Computed values

compound & symmetry & theory & E_f [eV/atom] \\
\hline
Ca2P2S6 & P21/c & DFT (r2SCAN) & -1.2 \\